Simulation summary

When CH3C(CH2)N adsorbed on Si-terminated CoSi2(111) precovered with 16.1 Si per nm² (1.12 nm² cell) is calculated with rev-vdW-DF2, the net Bader charge on the adsorbate is -1.36 e, the work function change on adsorption is -0.68 eV and the highest harmonic wavenumber of the adsorbate is 3056 cm-1.